First-principles data

| formula | system | method | remark | energy of the +1/0 transition level relative to the valence-band edge of Si0.25Ge0.75 [eV] |
|---|---|---|---|---|
| vacancy on the Si site near the interface of SiO2 and relaxed Si0.25Ge0.75 (001) | in the Si0.25Ge0.75, 8.0 Å away from interface 1, site bonded to 3 germanium and 1 silicon atoms | HISS | one site in one model; includes a wider rearrangement of the stack; the carrier is trapped on other atoms nearby; not converged with the cell's size; the same calculation in HSE06 missed its lab check | 0.11 |